Calculated properties

crystal	space group	case	theory	remark	electron affinity [eV]	observed
In2GaPAs2	Imm2	(010) surface, 8.3 Å film	DFT (PBEsol)	-	4.1	-
wurtzite BeO	P6<sub>3</sub>mc, no. 186	(10-10) facet, 18.7 Å thick layer	HSE06@PBE	-	1.1	BeO (P63mc): electron affinity 1.5 eV
NaH	Fm-3m	(001) surface, 21.6 Å film	DFT (PBE)	-	0.9	-
Ga<sub>2</sub>CO	R3m, no. 160	(11-20) facet, 6.6 Å thick layer	DFT (PBE)	-	5.0	-
ScInGa<sub>2</sub>O<sub>6</sub>	P-3m1, no. 164	(10-10) facet, 5.7 Å thick layer	DFT (PBEsol)	-	4.6	-
ordered Cd<sub>0.8</sub>Hg<sub>0.2</sub>Te	R3m, no. 160	(11-20) facet, 9.2 Å thick layer	DFT (PBEsol)	-	4.0	-
AlInGa10Te10Se2	-	2D sheet	HSE06 hybrid DFT	doubtful	3.7	-
BN	P-6m2, no. 187	2D form, 5 monolayers	HSE06@PBE	-	0.9	BN (cubic, F-43m): electron affinity -0.3 eV
In<sub>3</sub>NP<sub>2</sub>	P3m1, no. 156	(11-20) facet, 3.9 Å thick layer	DFT (PBEsol)	-	3.9	-
herzenbergite (SnS)	-	2D form, 2 monolayers	HSE06@PBE	-	3.1	SnS (Pnma): electron affinity 3.65 eV (single crystal, 300 K, XPS and IPES)
ordered Sn<sub>0.5</sub>Ge<sub>0.5</sub>	P6<sub>3</sub>mc, no. 186	(11-20) facet, 8.6 Å thick hydrogen-passivated film	PBE+D3(BJ)	-	3.5	-
Cd2ZnTe3	P3m1	(11-20) surface, 4.6 Å film	DFT-LDA	-	3.5	-
ordered GeS<sub>0.5</sub>Se<sub>0.5</sub>	P2<sub>1</sub>/m, no. 11	2D form, 3 monolayers	rev-vdW-DF2	-	3.8	-
CoIrCl<sub>6</sub>	C2, no. 5	2D form, 2 monolayers	DFT-LDA	-	5.6	-
ZnSiN<sub>2</sub>	P3m1, no. 156	(11-20) facet, 9.1 Å thick layer	optB88-vdW	-	4.3	-
Cs2O	R-3m	(11-20) surface, 10.7 Å film	DFT (PBE)	-	1.6	Cs2O (R-3m): electron affinity 0.6 eV (n-type)